Q: What does rev-vdW-DF2 give for Na2PtI6 (R-3) (remark: without LO-TO splitting)?
A: The highest phonon wavenumber at q = 0 (without LO–TO splitting) is 173 1/cm.